Simulation summary

* homogeneous gas-phase protolytic reaction between Ta(OH)2I3 and H2O producing Ta(OH)3I2 and HI: transition-state theory with Eckart tunneling on ωB97M-V//ωB97X-D3(BJ) (remark: this method missed its lab check on rates; overstated, as the saddle lies below the reactants) log₁₀ of the rate coefficient in cm³ molecule⁻¹ s⁻¹ at 100 °C in the high-pressure limit -13.1, log₁₀ of the rate coefficient in cm³ molecule⁻¹ s⁻¹ at 200 °C in the high-pressure limit -13.3, log₁₀ of the rate coefficient in cm³ molecule⁻¹ s⁻¹ at 300 °C in the high-pressure limit -13.4, log₁₀ of the rate coefficient in cm³ molecule⁻¹ s⁻¹ at 400 °C in the high-pressure limit -13.5